DFT results

Formula, Space group, Case, Functional, Work function Φ [eV]
monoclinic ReMo3WS10, Cm, "2D sheet, layer number N = 1", BEEF-vdW, 4.44
monoclinic MnGeS4, C2/m, "2D sheet, 2 monolayers", rVV10, 6.35